Simulation summary

compound & case & method & remark & result \\
\hline
glassy ZrSiO4 & reaction Si-O + NH3 → Si-NH2 + H-O of one molecule with one Si-O bond, for one representative 1.64 Å Si–O bond, attacked Si coordinated by 4 O, leaving O by 2 Si, Si–O–Si angle 120° & r2SCAN on r2SCAN+rVV10 geometries & barely checked against measurements; a learned potential made the glass; other bonds change too; probably about 0.2 eV too low, to judge by coupled cluster on molecules; the search is unsure in glasses with a metal; the highest of 2 saddles; includes the molecule's move from another atom, where it may react more easily & activation barrier (from the molecule's lowest state beside the bond) 2.59 eV \\
a-Si3N4 surface model with 4.3 NH2 sites and 4.3 NH sites per nm² & etch step (*N)2(*NH)SiF + H2O(g) → (*N)2SiF(OH)···*NH2 (H2O adding across the Si-N back bond (to *NH)), the Si of the starting SiFN₃ unit, with bonds of 1.61 Å to F and 1.70, 1.78, 1.82 Å to N, 1.16 nm² cell & rev-vdW-DF2//r2SCAN+rVV10 & r2SCAN+rVV10 missed its lab check on barriers; its edge-sharing tetrahedra may be unusually reactive; one patch of a glass that a learned potential made; one site of one small amorphous model; the surface is metastable, as it has a lower form & activation barrier (from the adsorbed state) 2.19 eV; transition-state energy (relative to the separated reactants) 1.55 eV \\
(101) surface of α-cristobalite SiO2 with 4.9 Q³ silanols per nm² & reaction O-Zr(NEtMe)(OH)2* + H2O → O-Zr(OH)3* + HNEtMe (co-reactant's ligand exchange; following O-H* + Zr(NEtMe)4 → O-Zr(NEtMe)3* + HNEtMe and then O-Zr(NEtMe)3* + H2O → O-Zr(NEtMe)2(OH)* + HNEtMe and then O-Zr(NEtMe)2(OH)* + H2O → O-Zr(NEtMe)(OH)2* + HNEtMe; the grafted Zr is bonded to one O and one OH of the surface), 1.63 nm² supercell & HSE06-D3(BJ)//r2SCAN+rVV10 & r2SCAN+rVV10 missed its lab check on barriers & activation barrier (from the adsorbed state) 0.15 eV; transition-state energy (relative to the separated reactants) -0.45 eV; reverse barrier (from the adsorbed products) 1.04 eV; overall barrier (largest rise from any state to a later one, desorption included) 1.00 eV \\
glassy GeSe2 & reaction Ge-Se + H2S → Ge-SH + H-Se of one molecule with one Ge-Se bond, avg. over 3 typical bond sites & r2SCAN+rVV10 & barely checked against measurements; a learned potential made the glass; probably about 0.2 eV too low, to judge by coupled cluster on molecules & activation barrier (from the molecule's lowest state beside the bond) 0.67 eV \\
clean InP (110) facet & reaction Bi (adatom) + P (top layer) → Bi (top layer) + P (adatom) (an adatom's exchange into the top layer), 1.47 nm² surface cell & rev-vdW-DF2//r2SCAN+rVV10 & not checked against measurements & activation barrier 1.04 eV; reverse barrier (from an intermediate) 0.40 eV \\
glassy LaAlO3 & reaction Al-O + H2O → Al-OH + H-O of one molecule with one Al-O bond, for the bond with the lowest-lying transition state identified & rev-vdW-DF2 on r2SCAN+rVV10 geometries & barely checked against measurements; a learned potential made the glass; probably about 0.2 eV too low, to judge by coupled cluster on molecules; the search is unsure in glasses with a metal; the molecule may have easier ways to react; the attacked bond doesn't fully break; includes the molecule's move from another atom, where it may react more easily & activation barrier (from the molecule's lowest state beside the bond) 0.04 eV \\
otherwise H-covered diamond(001)-2×1 & reaction H(g) + NH2* → NH* + H2(g) (abstraction by a radical) at a surface C atom, adjacent C-H group, surface supercell of 1.01 nm² & ωB97M-V//r2SCAN+rVV10 with a CCSD(T) cluster correction & r2SCAN+rVV10 missed its lab check on barriers & activation barrier (from the adsorbed state) 0.48 eV; transition-state energy (relative to the separated reactants) 0.49 eV; reverse barrier (from the adsorbed products) 0.72 eV; overall barrier (largest rise from any state to a later one, desorption included) 0.49 eV \\
glassy ZnSnO3 & reaction Sn-O + H2 → Sn-H + H-O of one molecule with one Sn-O bond, for the bond with the lowest-lying transition state identified & r2SCAN on r2SCAN+rVV10 geometries & barely checked against measurements; a learned potential made the glass; probably about 0.2 eV too low, to judge by coupled cluster on molecules; the search is unsure in glasses with a metal; reducing the cations instead may be far more favourable; the molecule may have easier ways to react; the attacked bond doesn't fully break; a higher saddle may lie on the way & activation barrier (from the molecule's lowest state beside the bond) 0.46 eV \\
glassy GeS2 & reaction S-S + NH3 → S-NH2 + H-S of one molecule with one S-S bond, bond length 2.06 Å at one typical site, S under attack bonded to 1 S and 1 Ge, leaving S to 1 S and 1 Ge, inclined 94° to the bond & r2SCAN on r2SCAN+rVV10 geometries & barely checked against measurements; a learned potential made the glass; other bonds change too; probably about 0.2 eV too low, to judge by coupled cluster on molecules; the highest of 2 saddles; includes the molecule's move from another atom, where it may react more easily & activation barrier (from the molecule's lowest state beside the bond) 2.16 eV \\
Si(100)-(2×1), with one H on each dimer atom & reaction Si-H* + Mn(iPr-amd)2 → Si-Mn(iPr-amd)* + HiPr-amd (ligand exchange on a hydrogen-ended surface; iPr-amd = N,N'-diisopropylacetamidinato), 1.18 nm² cell & HSE06-D3(BJ)//r2SCAN+rVV10 & not checked against measurements; crowded by its periodic images & activation barrier (from the adsorbed state) 0.58 eV; transition-state energy (relative to the separated reactants) -0.49 eV; reverse barrier (from the adsorbed products) 0.91 eV \\
glassy La2Hf2O7 & reaction La-O + NH3 → La-NH2 + H-O of one molecule with one La-O bond, one 2.41 Å target bond screened for a low TS and a low product, attacked La coordinated by 6 O, leaving O coordinated by 1 Hf and 2 La at 86° and 117° to the bond & r2SCAN on r2SCAN+rVV10 geometries & barely checked against measurements; a learned potential made the glass; other bonds change too; probably about 0.2 eV too low, to judge by coupled cluster on molecules; the search is unsure in glasses with a metal; next to no barrier is left with zero-point energy & activation barrier (from the molecule's lowest state beside the bond) 0.14 eV \\
otherwise clean Ge(001)-2×1 & reaction I* + H* → HI(g) (recombinative desorption) at the two atoms of one dimer (Ge-I and Sn-H), 2.56 nm² cell & RPBE//r2SCAN+rVV10 & r2SCAN+rVV10 missed its lab check on barriers & activation barrier 1.15 eV; reverse barrier (from the adsorbed products) 0.03 eV; overall barrier (largest rise from any state to a later one, desorption included) 1.15 eV \\
Si0.5Ge0.5(100) surface with OH on the Si atom and H on the Ge atom of every dimer, on alternating sides of the dimer row & etch step (*GeH)(*Si)2Si(OH) + HF(g) + H2O(g) → (*GeH)(*Si)2SiF + H2O(g) + H2O(g) (HF replacing OH, with H2O as the proton's relay), initial coordination shell of Si: O at 1.66 Å, two Si at 2.35 and 2.36 Å, Ge at 2.47 Å, rupture of the 1.66 Å bond, supercell area 1.22 nm² & HSE06-D3(BJ)//r2SCAN+rVV10 & r2SCAN+rVV10 missed its lab check on barriers; one random arrangement of the alloy; the saddle covers only part of the step & activation barrier (from the adsorbed state) 0.78 eV; transition-state energy (relative to the separated reactants) -0.49 eV; reverse barrier (from the adsorbed products) 0.65 eV; overall barrier (largest rise from any state to a later one, desorption included) 0.93 eV \\
unpassivated GaP(110) surface & etch step (*P)2(*PH)GaBr → the surface without it + GaBr(g) (GaBr leaving; once the site has reacted with 1 HBr), 1.25 nm² surface cell & rev-vdW-DF2//r2SCAN+rVV10 & not checked against measurements; a spin crossing wasn't calculated; a structure isn't fully relaxed; it's only for a move to another site; its electronic state is in doubt; the saddle may be that of another motion & activation barrier 2.65 eV; reverse barrier (from the adsorbed products) 1.12 eV \\
otherwise clean GaSb(110) surface & reaction H* + H* → H2(g) (recombinative desorption) at two top atoms that face each other across a trough (Ga-H and Sb-H), 1.58 nm² surface cell & ωB97M-V//r2SCAN+rVV10 & r2SCAN+rVV10 missed its lab check on barriers & activation barrier 1.04 eV; reverse barrier (from the adsorbed products) 1.47 eV \\
ScF3(100) at its fivefold site & ligand transfer F* + BCl3 → Cl* + BFCl2, which hands Cl to a top Sc atom (originally bonded to 5 F; already with 1 Cl in place of as many F), 1.62 nm² surface cell & ωB97M-V//r2SCAN+rVV10 & r2SCAN+rVV10 missed its lab check on barriers; a higher saddle may lie on the way; a lower path may exist; other bonds change too; the barrier may be largely the molecule's release from another site; the saddle covers only part of the step; the saddle may be that of another motion & activation barrier (from the adsorbed state) 0.99 eV; transition-state energy (relative to the separated reactants) -0.46 eV; reverse barrier (from an intermediate) 0.81 eV \\
hydroxylated monoclinic HfO2(001), with 7.6 bridging OH per nm² & etch step *Hf + *OH + HF(g) + NH3(g) → *Hf-F + H2O(g) + NH3(g) (HF turning OH into H2O, with NH3 as the proton's relay), 1.06 nm² surface cell & RPBE//r2SCAN+rVV10 & not checked against measurements; a barrierless path may exist; a higher saddle may lie on the way; the saddle covers only a later part of the step & activation barrier (from the start of the path) 0.18 eV; transition-state energy (relative to the separated reactants) -0.71 eV \\
clean InSb (110) facet & reaction AsH3(g) → AsH2* + H* (dissociative adsorption; AsH2 goes to the In atom and H to the Sb atom) at two bonded surface atoms (bare In and bare Sb), 1.80 nm² surface cell & r2SCAN+rVV10 & this method missed its lab check on barriers & activation barrier (from the adsorbed state) 1.20 eV; transition-state energy (relative to the separated reactants) 0.66 eV; reverse barrier 0.82 eV \\
hydroxylated bixbyite In2O3 (111) bearing 3.4 bridging OH/nm² & reaction O-H* + SiH2Cl2 → O-SiH2Cl* + HCl (first ligand exchange), 1.78 nm² supercell & HSE06-D3(BJ)//r2SCAN+rVV10 & r2SCAN+rVV10 missed its lab check on barriers; a higher saddle may lie on the way; the saddle covers only part of the step & activation barrier (from the adsorbed state) 0.96 eV; transition-state energy (relative to the separated reactants) -0.88 eV \\
Ge(111), with one H on each top Ge atom & etch step (*Ge)SiI3 + H2O(g) → *GeH + SiI3(OH)(g) (H2O breaking the last Si-Ge back bond), 1.25 nm² cell & rev-vdW-DF2//r2SCAN+rVV10 & r2SCAN+rVV10 missed its lab check on barriers & activation barrier (from the adsorbed state) 1.58 eV; transition-state energy (relative to the separated reactants) 1.37 eV; reverse barrier (from the adsorbed products) 1.88 eV; overall barrier (largest rise from any state to a later one, desorption included) 1.58 eV \\
monoclinic ZrO2(-111), hydroxylated with 2.3 nm⁻² terminal OH, 2.3 nm⁻² bridging OH and 2.3 nm⁻² H2O & reaction O-H* + Ti(NMe2)4 → O-Ti(NMe2)3* + HNMe2 (first ligand exchange), 1.33 nm² surface cell & ωB97M-V//r2SCAN+rVV10 & r2SCAN+rVV10 missed its lab check on barriers; a barrierless path may exist; a lower path may exist & activation barrier (from the adsorbed state) 0.24 eV; transition-state energy (relative to the separated reactants) -0.76 eV; reverse barrier (from the adsorbed products) 0.70 eV; overall barrier (largest rise from any state to a later one, desorption included) 0.24 eV \\
amorphous H12Si108 (a-Si:H, 10 at.% H) & reaction Si-Si + CH3OH → Si-OCH3 + H-Si of one molecule with one Si-Si bond, for a typical Si–Si bond of 2.36 Å, with 4 Si neighbors on the attacked atom and 4 on the leaving atom, whose other bonds make angles of 88°, 102° and 111° with this bond & r2SCAN+rVV10 & barely checked against measurements; a learned potential made the glass; probably about 0.2 eV too low, to judge by coupled cluster on molecules; the highest of 3 saddles & activation barrier (from the molecule's lowest state beside the bond) 3.02 eV \\
glassy La2O3 & reaction La-O + NH3 → La-NH2 + H-O of one molecule with one La-O bond, for a single typical 2.46 Å bond, target La 7-fold coordinated by O, leaving O 4-fold by La at 104°, 106° and 135° to the bond & PBE0-D3(BJ) on r2SCAN+rVV10 geometries & barely checked against measurements; a learned potential made the glass; other bonds change too; probably about 0.2 eV too low, to judge by coupled cluster on molecules; the search is unsure in glasses with a metal; includes the molecule's move from another atom, where it may react more easily; the attacked bond doesn't fully break & activation barrier (from the molecule's lowest state beside the bond) 1.22 eV \\
amorphous Al2O3 with 7.2 OH per nm² & reaction O-H* + TiCl4 → O-TiCl3* + HCl (first ligand exchange), 1.11 nm² cell & RPBE//r2SCAN+rVV10 & r2SCAN+rVV10 missed its lab check on barriers; a lower path may exist; one patch of a glass that a learned potential made; other bonds change too & activation barrier (from the adsorbed state) 0.01 eV; transition-state energy (relative to the separated reactants) 0.40 eV; reverse barrier (from the adsorbed products) 0.46 eV; overall barrier (largest rise from any state to a later one, desorption included) 0.40 eV \\
W(110) with 0.9 F/nm² on the terrace & etch step *WF5 + *F → WF6(g) (the W is an adatom, and takes F from the terrace), 1.13 nm² surface cell & r2SCAN+rVV10 & not checked against measurements; a higher saddle may lie on the way; its electronic state is in doubt; the initial surface has a lower form; the path was followed in a higher electronic state; the saddle may be that of another motion & activation barrier 1.99 eV \\
otherwise clean InN(10-10) surface & reaction H2(g) + CH3* → H* + CH4(g) (exchange with a surface group; the molecule's H atom bonds to the surface group's C atom, and the rest of the molecule stays on the surface) at a surface In atom, adjacent N-H group, surface supercell of 1.61 nm² & rev-vdW-DF2//r2SCAN+rVV10 & not checked against measurements & activation barrier (from the adsorbed state) 1.10 eV; transition-state energy (relative to the separated reactants) 1.00 eV; reverse barrier (from the adsorbed products) 1.13 eV; overall barrier (largest rise from any state to a later one, desorption included) 1.10 eV \\
bare Cu(110) & reaction H2 → H* + H* (dissociative adsorption), 1.08 nm² cell & r2SCAN+rVV10 & this method missed its lab check on barriers & activation barrier (from the adsorbed state) 0.45 eV; transition-state energy (relative to the separated reactants) 0.28 eV; reverse barrier 0.90 eV; overall barrier (largest rise from any state to a later one) 0.45 eV \\
fluorinated β-Ga2O3(010), with 11.6 F per nm² & ligand transfer F* + SiCl(CH3)3 → Cl* + SiF(CH3)3, which hands Cl to a top Ga atom (originally bonded to 3 F and 2 O), 1.37 nm² cell & r2SCAN+rVV10 & this method missed its lab check on barriers; the surface is metastable, as it has a lower form & activation barrier (from the adsorbed state) 0.68 eV; transition-state energy (relative to the separated reactants) -0.37 eV; reverse barrier (from the adsorbed products) 1.36 eV \\
bare MgO film surface, (100) orientation & reaction Si2Cl6 → SiCl3* + SiCl3* (dissociative adsorption; SiCl3 = trichlorosilyl), 1.41 nm² surface cell & rev-vdW-DF2//r2SCAN+rVV10 & r2SCAN+rVV10 missed its lab check on barriers & activation barrier (from the start of the path) 0.68 eV; transition-state energy (relative to the separated reactants) 0.29 eV; reverse barrier (from the adsorbed state) 1.78 eV; overall barrier (largest rise from any state to a later one) 0.68 eV \\
glassy WO3 & reaction W-O + H2S → W-SH + H-O of one molecule with one W-O bond, at one 1.7 Å bond picked for a low transition state, with the attacked W bonded to 4 O, and the leaving O to 1 W & r2SCAN+rVV10 & barely checked against measurements; a learned potential made the glass; other bonds change too; its cells are open ones, with large voids; probably about 0.2 eV too low, to judge by coupled cluster on molecules; the search is unsure in glasses with a metal; includes the molecule's move from another atom, where it may react more easily; the attacked bond doesn't fully break & activation barrier (from the molecule's lowest state beside the bond) 0.53 eV \\
otherwise clean 2×2 reconstruction of the GaAs(111)A face & reaction PH3(g) + Cl* → PH2* + HCl(g) (exchange with a surface group; the molecule's H atom bonds to the surface group's Cl atom, and the rest of the molecule stays on the surface) at a surface Ga atom, adjacent As-H group, surface supercell of 1.66 nm² & ωB97M-V//r2SCAN+rVV10 & not checked against measurements; the saddle may be that of another motion & activation barrier (from the adsorbed state) 1.70 eV; transition-state energy (relative to the separated reactants) 1.04 eV; reverse barrier (from the adsorbed products) 0.17 eV; overall barrier (largest rise from any state to a later one, desorption included) 1.94 eV \\
β-ZrF4(100) with one added ZrF4 unit & ligand transfer F* + SiCl4 → Cl* + SiFCl3, which hands Cl to the added Zr atom (originally bonded to 6 F; already with 1 Cl in place of as many F), 1.54 nm² surface cell & r2SCAN+rVV10 & this method missed its lab check on barriers & activation barrier (from the adsorbed state) 0.74 eV; transition-state energy (relative to the separated reactants) 0.14 eV; reverse barrier (from the adsorbed products) 0.80 eV; overall barrier (largest rise from any state to a later one, desorption included) 0.74 eV \\